According to SOGGA, BaCaB4F16 (C2/m) (remark: doubtful) has a hole mass (harmonic mean over directions) of 4.540 m_e. According to rVV10, Hf2Ti2SnS10 (C2/m) has a hole mass (harmonic mean over directions) of 0.693 m_e. At the rVV10 level, a two-dimensional crystal of Mn2CdBr6 (P-31m) (2L) (remark: doubtful) shows a hole mass (harmonic mean over directions) of 1.161 m_e. At the DFT-PBEsol level, AlCs2H5 (P4/mmm) shows a hole mass (harmonic mean over directions) of 0.815 m_e. According to DFT-PBEsol, Cd3MgTeSe3 (R3m) has a hole mass (harmonic mean over directions) of 0.236 m_e, a shear modulus (Hill average) of 14.43 GPa, a Young's modulus (Hill average) of 39.32 GPa, a highest zone-centre vibration of the computed cell of 270.1 cm⁻¹, an energy of mixing from MgCd3Te4 and MgCd3Se4 in the P-43m structure of 10.97 meV/atom and a Poisson's ratio (Hill average) of 0.362. According to DFT-PBEsol, CrAsSe (P213) has a hole mass (harmonic mean over directions) of 0.476 m_e, a shear modulus (Hill average) of 57.67 GPa, a Young's modulus (Hill average) of 145.1 GPa, an elastic constant C11 of 198.0 GPa, an elastic constant C12 of 50.73 GPa and an elastic constant C44 of 48.93 GPa. At the GLLB-SC level, Cd2Mg2SeTe3 (Amm2) shows a hole mass (harmonic mean over directions) of 0.392 m_e. At the DFT-PBEsol level, Cu6V2S4Te3Se (Cm) shows a hole mass (harmonic mean over directions) of 0.438 m_e and an energy of mixing from Cu3VS2Te2 and Cu3VS2Se2 in the Cmm2 structure of 0.126 meV/atom. At the DFT-PBEsol level, Cs2NaScH6 (Fm-3m) shows a hole mass (harmonic mean over directions) of 1.010 m_e, a shear modulus (Hill average) of 14.65 GPa, a Young's modulus (Hill average) of 35.55 GPa, an elastic constant C11 of 33.49 GPa and an elastic constant C12 of 14.26 GPa. At the rVV10 level, Hf2SSe3 (P2/m) shows a hole mass (harmonic mean over directions) of 0.357 m_e, a shear modulus (Hill average) of 23.35 GPa, a Young's modulus (Hill average) of 57.60 GPa and a Poisson's ratio (Hill average) of 0.233. At the DFT-PBEsol level, LaKSSe (R3m) shows a hole mass (harmonic mean over directions) of 0.717 m_e, a shear modulus (Hill average) of 22.02 GPa, a Young's modulus (Hill average) of 55.15 GPa, an elastic constant C11 of 77.15 GPa and an elastic constant C12 of 23.69 GPa. At the DFT-PBEsol level, SnZn4Ge3N8 (P1) shows a hole mass (harmonic mean over directions) of 0.421 m_e and an energy of mixing from ZnGeN2 and ZnSnN2 in the Pna21 structure of 10.49 meV/atom. According to DFT (LDA), potassium hafnium fluoride (K2HfF6) (P-62m) (remark: doubtful) has a hole mass (harmonic mean over directions) of 6.748 m_e. At the optPBE-vdW level, AlInS3 (C2/m) shows a hole mass (harmonic mean over directions) of 2.422 m_e. At the DFT (LDA) level, BaSb2Ga2O7 (R32) (remark: doubtful) shows a hole mass (harmonic mean over directions) of 1.404 m_e. At the DFT (LDA) level, MgCdSeTe (R3m) shows a hole mass (harmonic mean over directions) of 0.228 m_e. According to DFT (r2SCAN), Cd3LiCsO4 (Cm) has a hole mass (harmonic mean over directions) of 0.956 m_e, a shear modulus (Hill average) of 27.64 GPa, a Young's modulus (Hill average) of 73.97 GPa, a Poisson's ratio (Hill average) of 0.338 and a longitudinal speed of sound in a polycrystal of 4.254 km/s. At the DFT (r2SCAN) level, Zn2HgMg2Te5 (Imm2) shows a hole mass (harmonic mean over directions) of 0.395 m_e. According to DFT (r2SCAN), Zn2AgCuRb2S4 (C2/m) (remark: doubtful) has a hole mass (harmonic mean over directions) of 0.877 m_e. At the TM level, VNbTa2O10 (P-4m2) (remark: doubtful) shows a hole mass (harmonic mean over directions) of 1.732 m_e. At the PBEsol+D3 level, Se3S5 (P1) (remark: doubtful) shows a hole mass (harmonic mean over directions) of 0.905 m_e. At the optB88-vdW level, a two-dimensional crystal of RhTeCl (C2/m) (3L) shows a hole mass (harmonic mean over directions) of 2.998 m_e. At the LAK level, a two-dimensional crystal of MoWS3Se (P2/m) (1-layer-thick film) shows a hole mass (harmonic mean over directions) of 0.487 m_e. According to DFT-PBEsol, Ca4H3F5 (Pm) (remark: doubtful) has a hole mass (harmonic mean over directions) of 2.676 m_e. At the r²SCAN+SOC level, Cu2Ag2Ba2SeS3 (Cm) shows a hole mass (harmonic mean over directions) of 0.677 m_e. According to r²SCAN+D3(BJ), a two-dimensional crystal of MoWS3Te (Pm) (2L) has a hole mass (harmonic mean over directions) of 2.146 m_e. According to PBEsol+U, cupric molybdate (CuMoO4) (Cmcm) (remark: doubtful) has a hole mass (harmonic mean over directions) of 1.377 m_e. At the rev-vdW-DF2 level, Al2Si2TeSe (P2/m) shows a hole mass (harmonic mean over directions) of 0.328 m_e, a shear modulus (Hill average) of 20.16 GPa, a Young's modulus (Hill average) of 50.56 GPa, a highest zone-centre vibration of the computed cell of 478.8 cm⁻¹, an energy of mixing from AlSiTe and AlSiSe in the R-3m structure of 1.699 meV/atom and a Poisson's ratio (Hill average) of 0.254. According to DFT-PBEsol, Au2Cs3I (C2/c) (remark: doubtful) has a hole mass (harmonic mean over directions) of 1.207 m_e. According to revTPSS, SrSiO3 (R-3m) has a hole mass (harmonic mean over directions) of 1.339 m_e. According to PBEsol+D3(BJ), Al2GaAs3 (Cmc21) has a hole mass (harmonic mean over directions) of 0.234 m_e. According to DFT (LDA), LaFAt2 (R3m) has a hole mass (harmonic mean over directions) of 0.516 m_e.